Nb3Ni3Rh2 (space group #47) by DFT (r2SCAN) -> Vzz at the Rh nucleus -5.28 ×10²¹ V/m², EFG asymmetry parameter η at the Rh site 0.48